Calculated properties

r2SCAN+rVV10 run on HfF4/a-Si2N2O (surface groups per nm²: 1.7 NH2, 3.4 OH, 3.4 NH), intact molecule, surface coverage 0.85 nm^-2 (remark: not checked against measurements; one small patch, and a learned potential made the glass; the surface is metastable, as it has a lower form) finished: adsorption energy (negative if bound) = -1.91 eV
ωB97M-V//ωB97X-D3(BJ) run on gas-phase dissociative ionization e⁻ + Hf(EtCp)(NMe2) → Hf(EtCp)⁺ + NMe2 + 2 e⁻ (remark: not checked against measurements; spin-contaminated; a ground state's spin is unsure) finished: thermochemical reaction threshold ΔE(0 K) = 9.70 eV